Computed values

(010)-oriented orthorhombic BaAg2TiS4 surface (space group I222, #23), terminated by 2 S, with BaAg2Ti beneath
functional: r2SCAN
E_surf: 0.28 J m⁻²

(110)-oriented pseudowollastonite-type strontium germanate surface, terminated by half a plane of SrO2, with O beneath
functional: r2SCAN
E_surf: 0.77 J m⁻²

(100)-oriented monoclinic SrMgB2O5 surface (space group P2_1/c, #14), O-terminated, with O and SrB beneath
functional: r2SCAN
E_surf: 0.60 J m⁻²

(11-20)-oriented rhombohedral Y4PdAg2Ga surface (space group R-3m, #166), Y4PdAg2Ga-terminated, with Y4PdAg2Ga beneath
functional: r2SCAN
E_surf: 1.09 J m⁻²

LaMo6Se8 (space group R-3), (10-11) surface, ending in half a plane of La over Se
functional: r2SCAN
E_surf: 0.53 J m⁻²

(101)-oriented tetragonal MnTi2O4 surface (space group I4_1/a, #88), terminated by half a plane of Ti, with Mn beneath
functional: r2SCAN+U
E_surf: 1.41 J m⁻²

(100)-oriented monoclinic Ba19In9N9 surface (space group C2/m, #12), terminated by half a plane of Ba, with BaIn3 beneath
functional: r2SCAN+rVV10
E_surf: 0.59 J m⁻²

(021)-oriented orthorhombic MgZrZn3 surface (space group Cmcm, #63), terminated by half a plane of Zn, with Mg beneath
functional: r2SCAN
E_surf: 1.54 J m⁻²

Ti2V3C4 (space group C2/m), (001) surface, ending in Ti over C
functional: r2SCAN
E_surf: 2.38 J m⁻²

(100)-oriented cubic BaCuSi surface (space group P2_13, #198), Cu-terminated, with Ba beneath
functional: r2SCAN
E_surf: 0.77 J m⁻²

(10-11)-oriented rhombohedral MgRhF6 surface (space group R-3, #148), terminated by half a plane of Mg, with F beneath
functional: r2SCAN
E_surf: 0.64 J m⁻²

TiV2C2 (space group Immm), (103) surface, ending in V over TiC2
functional: r2SCAN
E_surf: 2.28 J m⁻²